DFT results

Ta2VFe3 [R-3m]
functional: r2SCAN meta-GGA
remark: doubtful; without LO-TO splitting
maximum zone-center phonon frequency (no LO-TO splitting): 392 cm⁻¹

cubic AgInSn [F$\bar{4}$3m]
functional: vdW-DF3-opt1
remark: without LO-TO splitting
maximum zone-center phonon frequency (no LO-TO splitting): 139 cm⁻¹